Computed values

orthorhombic ordered Zr₀.₅Ti₀.₅TaN₂ (Pmm2, No. 25), neutral Ta on the Ti site, 32-atom supercell, referenced to the pure elements
functional: MS-PBEl
remark: doubtful: it includes the strain energy of another functional's geometry
formation energy E_f: 1.37 eV

monoclinic In₃AsSb₂ (Cm, No. 8), neutral In on the As site (5-fold site), 24-atom supercell, referenced to the pure elements
functional: HSE
remark: doubtful: it includes the strain energy of another functional's geometry
formation energy E_f: 0.30 eV

rhombohedral MgYRh₄Sb₂ (R3̄m, No. 166), (112̄0)-oriented surface, film thickness 4.4 Å
functional: GGA-PBEsol
workfunction: 3.55 eV

monoclinic YInGaN₃ (P2₁, No. 4), (001)-oriented surface, film thickness 10.6 Å
functional: GGA-PBEsol
γ_surf: 1.47 J m⁻²